Calculated properties

At the DFT-PBEsol level, a neutral phosphorus antisite on the nitrogen site in Al₈NP₇ (P-4m2) (64 atoms per supercell) shows a computed largest gap near EF of 0.940 eV and a computed energy gap between occupied and unoccupied states of 0.940 eV.
According to DFT-HSE06, a film, in (100) orientation, of NbMo₂Al₈ (about 14 Å thick, orientation given in the ordered crystal's axes, with titanium in place of the outermost aluminum) has a computed band-gap energy of 0.00 eV.
At the N12-SX level, terbium oxide chloride (100) (P4/nmm) (3.9 Å thick film) shows an E_vac − E_VBM of 7.21 eV.
At the vdW-DF3-opt1 level, a tin-for-magnesium substitution in Ba₃MgO (Pm-3m) (1 in every 8 substituted) (remark: doubtful: it includes the strain energy of another functional's geometry) shows a ΔE_sub of -1.91 eV.
According to DFT-r2SCAN, a neutral Pd vacancy in SrPdZnGa2 (I-4m2) (25-atom cell) has a DOS within ~0.4 eV of EF of 0.454 states/eV per atom.
At the DFT-PBEsol level, a neutral Sn-on-Au antisite in Co2AuSn (Pmmm) (under +1% of biaxial strain in the (100) plane ({110} on the underlying tetragonal axes), 32-atom cell) shows a mean outward relaxation of the nearest neighbours around the defect of 0.004 Å and a largest host-atom relaxation distance of 0.103 Å.
At the WC level, PdNi₄Cu₃ (P2/c) shows a DOS within ~0.4 eV of EF of 1.235 states/eV per atom and a largest on-site spin moment of 0.486 μ_B.
At the MEAM (force field) level, TiNi₄ (110) (I4/m) (7.9 Å thick film) shows a specific surface energy of 2.13 J/m^2.
At the DFT-r2SCAN level, Ni₆ZnAl₈ (R-3) shows a unit cell dimension a of 6.936 Å and a c-axis lattice parameter of 14.60 Å.
According to DFT-HSE06, Zn4STe3 (P-43m) has a cell volume per atom of 26.5 Å^3/atom.
According to DFT-PBEsol, Mn₂FeAs (F-43m) has a unit cell dimension a of 5.632 Å.
According to r2SCAN+rVV10, a bromine-for-sulfur substitution (next to 1 Hf and 2 Zr) in a sheet of HfZrTaS₆ (1 in every 18 substituted) (remark: doubtful: the cells may differ in a second way, such as a distortion that only some of them made, so their differences needn't come from the stated change) has a DOS within ~0.4 eV of EF of 0.356 states/eV per atom.
At the DFT (LDA) level, a freestanding sheet of AlPSiS (P3m1) (N = 3 layers) shows an electron effective mass of 0.74 mₑ.
According to DFT-r2SCAN, Br substituting for O in rock-salt CaO (Fm-3m) (1 in 16) (remark: doubtful: the moment doesn't fit the electron count, so bands are partly filled on this k-mesh) has a cell spin magnetic moment of 0.747 μ_B and a largest on-site spin moment of 0.022 μ_B.
According to r2SCAN0, a silicon-for-nitrogen substitution (site 3 of 4) in Ga₃N₂P (Cm) (1 in every 12 substituted) (remark: doubtful) has a computed largest gap near EF of 1.252 eV and a computed energy gap between occupied and unoccupied states of 1.252 eV.
According to DFT-PBEsol, Pt₅Al (P4/mmm) has an elastic stiffness coefficient c33 of 331.1 GPa, an elastic stiffness coefficient c44 of 83.21 GPa, a VRH Poisson's ratio of 0.374, a longitudinal sound velocity vl (polycrystalline) of 4.330 km/s, a transverse acoustic velocity vT in polycrystalline form of 1.944 km/s and a Debye temperature from elastic constants of 266.4 K.
According to rVV10, a neutral selenium-site vacancy (site 4 of 4) in Mo₃VSe₈ (Imm2) (24 atoms per supercell) has a mean outward relaxation of the nearest neighbours around the defect of 0.030 Å and a largest host-atom relaxation distance of 0.116 Å.
According to rVV10, Zr substituting for Bi in tetradymite-type Bi2Te2Se (R-3m) (1 in 14) (remark: doubtful) has a ΔE_sub of -1.53 eV.
At the optB88-vdW level, a tantalum-for-yttrium substitution (15-fold site) in Y₅Si₃ (P6₃/mcm) (1 in every 20 substituted) shows a DOS within ~0.4 eV of EF of 0.671 states/eV per atom.
At the DFT-r2SCAN level, a rhodium-for-copper substitution (site 1 of 2) in famatinite-type Cu₃AsSe₄ (1 in every 12 substituted) shows a unit cell dimension a of 5.618 Å, a c-axis lattice parameter of 10.97 Å, a mean distance between the dopant and its 4 nearest neighbours of 2.357 Å and a ΔV/V (per-atom volumes) of 1.007 %.
According to DFT-r2SCAN, a lithium-for-gold substitution in Zr₃Au (P4/mmm) (1 in every 8 substituted) has a DOS within ~0.4 eV of EF of 0.817 states/eV per atom.
According to AM05, a neutral Zr vacancy (4-fold site) in Zr3Ge (P1) (32-atom cell, Zr-rich) (remark: doubtful: it includes the strain energy of another functional's geometry) has a defect formation energy of 3.34 eV.
At the MACE-MPA-0 (machine-learned potential) level, K2Li4SbAs (Pmm2) shows a cell volume per atom of 25.7 Å^3/atom.
According to DFT-r2SCAN, a neutral germanium antisite on the cobalt site (14-fold site) in FeCo₅Ge₃ (P6₃/mcm) (36 atoms per supercell) has a DOS within ~0.4 eV of EF of 0.455 states/eV per atom, a spin polarization around the Fermi energy of -20.82 % and a largest on-site spin moment of 2.982 μ_B.